Calculated properties

- InGa3Se2S2 (P3m1), ε_biax = -2.25% in the (0001) plane: PBE+D3(BJ) energy relative to the unstrained cell 9.248 meV/atom, mean in-plane stress, positive in tension -2.717 GPa
- K4SnS4 (P-43m), (001)-plane biaxial strain: +1.5%, cell clamped out of plane: GGA-PBE energy relative to the unstrained cell 1.424 meV/atom, mean in-plane stress, positive in tension 0.511 GPa
- Mg2GeO2Se2 (Cm), -3% uniaxial strain along [010]: GGA-PBEsol energy relative to the unstrained cell 4.976 meV/atom, uniaxial stress, positive in tension -2.486 GPa
- TaNb3C2N2 (C2/m), ε_biax = +4.5% in the (100) plane: SevenNet-0 (machine-learned potential) energy relative to the unstrained cell 44.70 meV/atom, mean in-plane stress, positive in tension 14.23 GPa
- Pt3S2Se4 (P3m1), ε_biax = +1% in the (0001) plane: PBE+D3(BJ) energy relative to the unstrained cell 2.448 meV/atom, mean in-plane stress, positive in tension 2.006 GPa
- Ru5Rh (P-3m1), -1.2% biaxial strain in the (0001) plane: GGA-PBE energy relative to the unstrained cell 8.401 meV/atom, mean in-plane stress, positive in tension -8.042 GPa, density of states within about 0.4 eV of the Fermi level 0.929 states/eV per atom
- InGaAsSb (R3m), +2% strain along [0001], no Poisson relaxation: PET-OMat-S (machine-learned potential) energy relative to the unstrained cell 3.345 meV/atom, uniaxial stress, positive in tension 1.733 GPa
- PdPtCo2O4 (C2/m), (010)-plane biaxial strain: +2%, cell clamped out of plane: DFT-LDA (remark: doubtful) energy relative to the unstrained cell 15.32 meV/atom
- ZrTiO4 (P2/c), ε_biax = -1.2% in the (001) plane: rigid-ion Morse (force field) energy relative to the unstrained cell 4.130 meV/atom, mean in-plane stress, positive in tension -4.313 GPa
- Pb6Sn2Se3Te5 (Amm2), (001)-plane biaxial strain: +1%, cell clamped out of plane: PET-OMat-S (machine-learned potential) energy relative to the unstrained cell 2.173 meV/atom, mean in-plane stress, positive in tension 1.027 GPa
- SiGe7 (Pmm2), +2% biaxial strain in the (100) plane: CHGNet 0.3.0 (machine-learned potential) energy relative to the unstrained cell 2.193 meV/atom, mean in-plane stress, positive in tension 0.804 GPa
- TiO2(B) (C2/m), -3% uniaxial strain along [010]: GGA-PBEsol energy relative to the unstrained cell 8.519 meV/atom, uniaxial stress, positive in tension -7.278 GPa
- GaAlN2 (P3m1), uniaxial [0001] strain of +1.5%: PET-OMat-S (machine-learned potential) energy relative to the unstrained cell 2.583 meV/atom, uniaxial stress, positive in tension 5.022 GPa
- Mo2SSe2Te (P3m1), (0001)-plane biaxial strain: +1.5%, cell clamped out of plane: MACE-MPA-0+D3(BJ) (machine-learned potential) energy relative to the unstrained cell 5.190 meV/atom, mean in-plane stress, positive in tension 2.573 GPa
- GeSiO4 (P21212), ε_biax = +2.4% in the (100) plane: rigid-ion Morse (force field) energy relative to the unstrained cell 17.53 meV/atom, mean in-plane stress, positive in tension 12.65 GPa
- MgCoO2 (Cm), +1% biaxial strain in the (100) plane: MACE-MPA-0 (machine-learned potential) energy relative to the unstrained cell 1.433 meV/atom, mean in-plane stress, positive in tension 1.860 GPa
- MnI2, atomically thin sheet, uniaxial ε = +1% along the shortest lattice translation: SevenNet-l3i5 (machine-learned potential) energy relative to the unstrained cell 0.238 meV/atom, uniaxial stress, positive in tension 0.155 N/m
- hcp Os, uniaxial [11-20] strain of -1%: PET-OMat-S (machine-learned potential) energy relative to the unstrained cell 2.633 meV/atom, uniaxial stress, positive in tension -6.096 GPa
- MgZnO2 (Pm), ε_biax = +0.5% in the (001) plane: rigid-ion Morse (force field) energy relative to the unstrained cell 0.518 meV/atom, mean in-plane stress, positive in tension 1.790 GPa
- rutile SnO2 (P42/mnm), ε_biax = +0.8% in the (001) plane: rigid-ion Morse (force field) energy relative to the unstrained cell 1.923 meV/atom, mean in-plane stress, positive in tension 3.179 GPa
- Bi2O3 (Fd-3m), ε_biax = +1% in the (111) plane: PET-OMAD-S+D3(BJ) (machine-learned potential) energy relative to the unstrained cell 0.902 meV/atom, mean in-plane stress, positive in tension 0.852 GPa
- WMoSe4, sheet, +2.4% biaxial strain in its plane: Stillinger-Weber (force field) energy relative to the unstrained cell 15.49 meV/atom, mean in-plane stress, positive in tension 3.142 N/m
- InGaSb2 (P3m1), ε_biax = -3% in the (10-10) plane: LAK energy relative to the unstrained cell 16.79 meV/atom, mean in-plane stress, positive in tension -2.889 GPa
- Hf2N (P42/mnm), ε_biax = +1.5% in the (001) plane: PET-MAD-S 1.6 (machine-learned potential) energy relative to the unstrained cell 8.265 meV/atom, mean in-plane stress, positive in tension 5.651 GPa
- LiFeS2O8 (C2/m), (100)-plane biaxial strain: +1.5%, cell clamped out of plane: SevenNet-l3i5 (machine-learned potential) energy relative to the unstrained cell 1.650 meV/atom, mean in-plane stress, positive in tension 1.368 GPa
- In4NPAs2 (Cm), ε_biax = +2.4% in the (001) plane: DFT-LDA energy relative to the unstrained cell 8.069 meV/atom, mean in-plane stress, positive in tension 2.269 GPa
- rock-salt NaH, ε_biax = -1% in the (001) plane: GGA-PBEsol energy relative to the unstrained cell 0.528 meV/atom, mean in-plane stress, positive in tension -0.575 GPa
- Ba3SrO4 (Pm-3m), uniaxial [001] strain of +4.5%: GGA-PBE (remark: doubtful) energy relative to the unstrained cell 10.43 meV/atom
- CoAg2Cu (R3m), uniaxial [0001] strain of -1%: EAM (force field) energy relative to the unstrained cell 0.712 meV/atom, uniaxial stress, positive in tension -1.586 GPa
- Sb2Te3 (Pnma), uniaxial [001] strain of -2.4%: PBE+D3(BJ) energy relative to the unstrained cell 2.243 meV/atom, uniaxial stress, positive in tension -0.922 GPa
- In3GaN4 (Pm), +2% biaxial strain in the (010) plane: PET-MAD-S 1.6+D3(BJ) (machine-learned potential) energy relative to the unstrained cell 9.441 meV/atom, mean in-plane stress, positive in tension 5.313 GPa
- Ge9Si (I-4m2), +3.6% shear deformation between [001] and [100]: Tersoff (force field) energy relative to the unstrained cell 6.069 meV/atom, shear stress 2.411 GPa